First-principles data

tetragonal CaPtN (space group P42/mmc, No. 131) (+3% biaxial strain in the (110) plane) was studied in r²SCAN, where its lattice parameter along the a axis equals 3.784 angstrom, its c equals 7.264 angstrom, its calculated density equals 7.969 g cm⁻³, its average nearest-neighbor distance equals 2.136 angstrom, its distance from nitrogen to the closest atom in its first coordination shell equals 1.892 angstrom and its first-shell N bond distance (max.) equals 1.892 angstrom.